DFT results

[r2SCAN] elemental silicon [Fd-3m], ordered alloy with Sn substituting for 1 of 32 Si atoms, neutral Si31Sn cell of symmetry I-43m, in shear on (111) along [11-2], other stresses relaxed: distance between the Si-Sn neighbours that the load stretches most (at 38.5% shear strain) = 2.690 Å, distance between the Si-Sn neighbours that the load stretches most (at 42% shear strain) = 2.727 Å